DFT (PBEsol) run on orthorhombic intermetallic NdNi4Sn [#65] finished: mean density of states in a window of roughly ±0.2 eV centred on E_F = 1.858 states/eV per atom, spin polarisation in the vicinity of the Fermi level = 61.98 %, largest single-site spin moment (m_max) = 2.969 μ_B
r2SCAN0 run on monoclinic C7H12Cl6N6O6 [#5], at 1 GPa finished: calculated direct band gap = 6.406 eV
DFT-LDA run on rhombohedral rubidium copper fluoride RbCuF6 [#148], on the lattice of CsCuF6 finished: C11 = 41.07 GPa, C12 = 33.68 GPa, C13 = 13.04 GPa, C33 = 51.56 GPa, C44 = 0.35 GPa
r2SCAN+rVV10 run on trigonal tantalum tungsten vanadium telluride Ta2WVTe8 [#156], -0.8% biaxial strain in the (0001) plane finished: spin polarisation in the vicinity of the Fermi level = 7.04 %, largest single-site spin moment (m_max) = 1.248 μ_B, average in-plane stress (tensile positive) = -1.170 GPa
DFT (PBEsol) run on CrPtF6 [P-1], spins ferromagnetic finished: ΔH_f = -1.83 eV atom⁻¹
DFT (PBEsol) run on tetragonal intermetallic CuTl5 [#123] finished: lowest ω_opt(Γ) (< 0 if imaginary) = 14.54 1/cm
HSE06 hybrid DFT run on rhombohedral SnCN2 [#166] finished: calculated E_gap = 1.06 eV
r2SCAN+D3(BJ)-ATM run on rhombohedral scandium indium sulfide Sc2InS [#166], -1.5% uniaxial strain along [1-100] finished: volume per atom = 20.5 Å³/atom
DFT (PBEsol) run on rhombohedral TaTiNbW4Cr [#166], R-3m order with 0% unlike pairs finished: mean density of states in a window of roughly ±0.4 eV centred on E_F = 0.819 states/eV per atom, energy relative to the ordered R3m structure = 1.284 meV per atom
r2SCAN meta-GGA run on monoclinic intermetallic FeCo3Ru4Ni6 [#6] finished: mean density of states in a window of roughly ±0.4 eV centred on E_F = 1.169 states/eV per atom, spin polarisation in the vicinity of the Fermi level = -30.69 %, largest single-site spin moment (m_max) = 3.071 μ_B
DFT (PBEsol) run on tetragonal AuBGeS4 [#82] finished: density ρ = 5.076 g/cc, ⟨d_NN⟩ = 2.047 Å, unit-cell edge length a = 5.417 Å, lattice constant c = 9.113 Å, average Au-site bond length (4 nearest neighbors) = 2.437 Å
DFT (PBEsol) run on defect chalcopyrite HgIn2Te4 [#82] finished: hole effective mass (harmonic mean over directions) = 0.115 m_e
PET-MAD-S 1.6 (machine-learned potential) run on rhombohedral ordered Al0.5In0.5S [#166] finished: volume per atom = 20.3 Å³/atom
r2SCAN meta-GGA run on orthorhombic VSiCSn [#25] finished: mean density of states in a window of roughly ±0.2 eV centred on E_F = 0.473 states/eV per atom, spin polarisation in the vicinity of the Fermi level = 56.50 %, largest single-site spin moment (m_max) = 2.535 μ_B
r2SCAN meta-GGA run on monoclinic Sn3Si2GeN8 [#8], at 10 GPa finished: longest Ge bond length in the first coordination shell = 2.104 Å, ΔV/V = -3.962 %
HSE06+D3 run on monoclinic zirconium tin platinum selenide ZrSn2PtSe8 [#10], at 1 GPa finished: unit-cell edge length a = 6.091 Å, lattice constant b = 7.419 Å, lattice constant c = 6.543 Å, density ρ = 6.489 g/cc, ⟨d_NN⟩ = 2.581 Å, minimum first-shell coordination distance d_min of Se = 2.487 Å
HSE06+D3 run on orthorhombic N3Cl (chlorine azide) [#36], at 1 GPa finished: electron band mass = 1.38 m_e
PBEsol+DMFT run on Sc4RuCo [P4/mmm], +0.5% biaxial strain in the (001) plane finished: largest local d moment surviving at long times in the paramagnet = 0.450 μ_B, largest instantaneous d-shell magnetic moment = 1.454 μ_B, quasiparticle mass enhancement 1/Z = 1.352
DFT (PBEsol) run on trigonal AlBN2 [#156] finished: C13 = 115.0 GPa, C33 = 639.5 GPa, C44 = 118.6 GPa, ν_H = 0.264, empirically estimated Vickers hardness = 21.41 GPa, polycrystalline P-wave velocity = 11.53 km s⁻¹
HSE06 hybrid DFT run on monoclinic Hf6C3N [#5] finished: mean density of states in a window of roughly ±0.2 eV centred on E_F = 0.321 states/eV per atom
MGGAC run on tetragonal BaAgPSe4 [#82], on the lattice of BaAgPS4 finished: onset energy of strong light absorption (abs. coeff. 10/μm) = 2.681 eV, 589 nm reflectivity = 19.46 %, refractive index n (λ = 589 nm) = 2.575, optical constant k at λ = 589 nm = 0.094, refractive index n (λ = 193 nm) = 2.048, optical constant k at λ = 193 nm = 1.285
DFT (PBEsol) run on rhombohedral magnesium aluminum bismuth oxide Mg2AlBiO6 [#146], +1.6% biaxial strain in the (0001) plane, other dimensions held (remark: doubtful) finished: hole effective mass (harmonic mean over directions) = 2.191 m_e
r2SCAN+rVV10 run on rhombohedral ruthenium telluride Ru3Te4 [#166] finished: density ρ = 8.328 g/cc, ⟨d_NN⟩ = 2.608 Å, unit-cell edge length a = 3.927 Å, lattice constant c = 36.44 Å, average Ru-site bond length (6 nearest neighbors) = 2.599 Å
PET-OMAD-S (machine-learned potential) run on monoclinic intermetallic Ca3RhCu [#11] finished: incompressibility = 42 GPa
HSE06 hybrid DFT run on trigonal Mn6CN2 [#162] (remark: doubtful) finished: ΔH_f = 0.09 eV atom⁻¹
DFT (PBEsol) run on tetragonal Mg2ZrTiNi4Bi4 [#82] (remark: doubtful: the gap is so narrow that the bands may be inverted) finished: electron band mass = 1.02 m_e
HSE06@PBE run on monoclinic HgAlInS2Te2 [#5] finished: calculated E_gap = 1.51 eV
DFT (PBEsol) run on monoclinic GaTeS [#14] finished: ΔH_f = -0.38 eV atom⁻¹
rev-vdW-DF2 run on monoclinic In3GaTeSe2S [#10], +0.75% shear strain between [100] and [010] finished: calculated E_gap = 0.17 eV
r2SCAN+rVV10 run on orthorhombic Cs4Ag2PBi [#38] finished: hole effective mass (harmonic mean over directions) = 1.186 m_e, median energy of optical excitations = 3.360 eV
DFT-LDA run on orthorhombic intermetallic In5Zn [#51] (remark: doubtful: it includes the strain energy of another functional's geometry) finished: ΔH_f = 0.06 eV atom⁻¹
DFT (PBEsol) run on NbCu7 [Fm-3m] finished: mean density of states in a window of roughly ±0.2 eV centred on E_F = 0.676 states/eV per atom, spin polarisation in the vicinity of the Fermi level = 22.51 %, shear modulus (VRH average) = 58.33 GPa, E_Hill = 156.0 GPa, C11 = 202.0 GPa, C12 = 138.9 GPa